## first transition state of Si-O bond breaking in the aqueous etching of SiO2 by H3PO4 (modeled with the Si(OSiH3)2(OH)-OH cluster), 3 further explicit waters, etchant at 1 mol/L, associative path; at this point: Si-O forms
B3LYP-D4/C-PCM results
length of the Si–O bond to the leaving group: 1.673 angstrom
imaginary frequency magnitude: 106 cm-1
d(Si–O) of the forming bond: 2.254 angstrom
attack angle relative to the bond to the leaving group: 80 °

## a-InGaZnO4 (cooling rate 3 K/ps), O atom (bonded to 1 In, 1 Ga and 1 Zn; to 2 In and 1 Ga without the defect; 2.01 Å from the defect) at an O vacancy holding one H (charge +1; as H on metal; the missing O was bonded to 2 In and 1 Zn; nearest metals Zn at 2.1 Å, In at 2.1 Å, In at 2.1 Å, Ga at 3.0 Å and Zn at 3.5 Å)
LAK on r²SCAN geometries results
remark: such values missed their lab check; a learned potential made the glass
¹⁷O QCC (C_Q): 2.64 MHz

## sinoite (Si2N2O), point defect V_N, charge state 0, total spin 1/2, approximate point group C1
HSE06 results
remark: a lower, rearranged state exists; the state is in doubt
total net spin on nitrogen atoms: 0.18 electrons
total net spin on oxygen atoms: 0.09 electrons
total net spin on silicon atoms: 0.72 electrons

## Si-terminated hexagonal MoSi2(10-11) with adsorbed SiBr3Cl
optB88-vdW//rev-vdW-DF2 results
remark: the same calculation in rev-vdW-DF2 missed its lab check on binding energies
free energy of adsorption with harmonic vibrational contributions at 200 °C and 10 Pa: 0.66 eV
free energy of adsorption with harmonic vibrational contributions at 300 °C and 10 Pa: 0.92 eV
free energy of adsorption with harmonic vibrational contributions at 400 °C and 10 Pa: 1.18 eV

## an N vacancy near the interface of Si3N4 on the polar faces of Al0.25Ga0.75N, 1.4 Å into the amorphous Si3N4 from interface 2, the N face, (000-1), of Al0.25Ga0.75N against Si3N4, total charge +2, reaction: H in the N vacancy → the vacancy + H on a nearby anion
HSE06 results
remark: one path at one site in one model; not checked against measurements
forward activation energy: 1.15 eV
reverse barrier: 2.64 eV
reaction energy (negative = exothermic): -1.50 eV

## NH2/NH-terminated a-Si3N4 (4.3 NH2 nm⁻², 4.3 NH nm⁻²), C atom (in C6O6W; bonded to O and W, and to N of the surface) of reacted W(CO)6 (inserted into a surface Si-N bond), surface concentration Γ = 0.86 nm⁻²
r²SCAN+rVV10 results
remark: one small patch, and a learned potential made the glass; the surface is metastable, as it has a lower form; other products may be lower
carbon–oxygen bond length: 1.32 angstrom
carbon–tungsten bond length: 2.19 angstrom
C(adsorbate)-N(surface) bond distance: 1.33 angstrom
vertical position with respect to the top non-H surface atom prior to adsorption: 0.2 angstrom

## wz-AlN:Mg,Ti with 16.7% Mg and 16.7% Ti as percentages of all cation sites, (0001) thin film under -2% biaxial strain, one quasirandom Al32Mg8Ti8N48 supercell
r²SCAN+rVV10 results
remark: not checked against measurements
longitudinal sound velocity v33^D: 9.96 km/s

## AlH2Br adsorbate on the Al/Sc-terminated Al3Sc(111) facet
r²SCAN+rVV10//rev-vdW-DF2 results
remark: the same calculation in rev-vdW-DF2 missed its lab check; some starts fell apart, so it may be short-lived
ΔE_ads (negative for stable adsorption): -1.92 eV
formation energy w.r.t. Al(s) + HBr(g) + H2(g): -2.02 eV

## intact Zn–O bond near the amorphous HfO2/amorphous InGaZn4O7 interface, 0.2 Å into the amorphous HfO2 from interface 1, total charge 0, reaction: Zn-O + H2 → Zn-H + H-O
r²SCAN + harmonic transition-state theory results
remark: one path at one site in one model; an end point may not be fully relaxed; only H's modes are counted; no tunnelling; not checked against measurements
H/D KIE for the reverse step at 125 °C: 2.3
H/D KIE for the reverse step at 400 °C: 1.8

## a free-standing (100) film of 6 cation layers cut from monoclinic (P21/c) ZrO2, with 1 × (O replaced by NH) on each face per 28 Å² cell
PBEsol on r²SCAN+rVV10 geometries results
remark: not checked against measurements
γ_surf (mean of both faces, relative to the crystal and free NH3 and H2O at 0 K): 2.19 J/m^2
excess energy over the bulk monoclinic (P21/c) polymorph and free NH3 and H2O molecules at 0 K: 630.5 meV per cation
E_sub per O replaced by NH (referenced to the clean slab, NH3 consumed, H2O formed, negative if favored): 1.022 eV

## CHC overlayer on Ru(10-15), slab cell with a surface area of 1.35 nm²
rev-vdW-DF2 results
remark: at best metastable in rev-vdW-DF2; a forced packing, past saturation
WF at 11.8 per nm²: 4.00 eV
adsorbate Bader charge, averaged over the adlayer, at 11.8 adsorbates/nm²: -0.53 e

## gas-phase formation of GeCl3SiHCl2 and HCl from GeCl4 and SiH2Cl2 by silylation
CCSD(T)//ωB97X-D3(BJ) results
remark: not checked against measurements; its basis overbinds saddles with such heavy atoms, so the barrier is probably too low
enthalpy of the singlet transition state relative to the separated reactants at 298 K: 261.7 kJ mol⁻¹

## a-SiO2 terminated by OH at an areal density of 4.1 nm⁻², band of the O-H stretch of hydrogen-bonded OH bonded to Si (the lower in wavenumber of 2 such; one mode per cell) at the reacting site before the step O-H* + O-SiH3* → (O)2SiH2* + H2 (earlier: SiH3(NiPr2) binds at O-H and loses NiPr2 as HNiPr2), 1.5 nm² per periodic cell
GGA-PBEsol results
remark: not checked against measurements; one small patch, and a learned potential made the glass; rough, from few k-points
IR intensity per cell summed over both in-plane directions: 2300 km/mol

## monoclinic HfO2, C_O-N_O complex, charge +2, spin 1/2, on the O site with 3 Hf at a mean 2.08 Å and the O site with 3 Hf at a mean 2.08 Å, about C1 symmetry, nucleus: O with 4 Hf at 2.12 to 2.25 Å, 2.59 Å from the atom with the most spin
DD-PBE0 on HSE06 geometries results
isotropic hyperfine parameter a for ¹⁷O: -12.8 MHz
anisotropic ¹⁷O hyperfine coupling constant b (A∥ = a + 2b): -2.84 MHz
¹⁷O quadrupolar coupling constant CQ: -0.93 MHz
atomic spin population (Voronoi partitioning): 0.022 electrons

## Mg-doped tetragonal (P42/nmc) ZrO2 with Mg on 3.12% of cation sites and compensating vacancies on 1.56% of O sites, in-plane lattice fixed to the polar phase's (111) plane at -2% biaxial strain, most stable orientation of this phase, one Zr31MgO63 special quasirandom structure
GGA-PBEsol results
remark: not checked against measurements
minimum pseudocubic lattice parameter: 5.056 angstrom
length of the middle pseudocubic axis: 5.057 angstrom
largest of the three pseudocubic cell lengths: 5.172 angstrom

## bare Cu(111) surface, reaction HfCp(NMe2)3 → C11H22HfN3* + H* (by C-H scission; HfCp(NMe2)3 = (cyclopentadienyl)tris(dimethylamido)hafnium) at a full inhibitor layer of diethyl sulfide (bound by Et2S → C4H9S* + ½ H2; 2.7 per nm²), less one molecule per cell,, 1.48 nm² periodic slab, gas held at 10 Pa
transition-state theory on optB88-vdW//r²SCAN+rVV10 results
remark: not checked against measurements; an unconfirmed saddle; assumes that the H is carried off; with estimated vibrations
log10 of the net rate per site in s⁻¹ at 150 °C, ignoring competing reactions: 1.2
log10 of the net rate per site in s⁻¹ at 250 °C, ignoring competing reactions: 0.4
log10 of the net rate per site in s⁻¹ at 350 °C, ignoring competing reactions: -0.1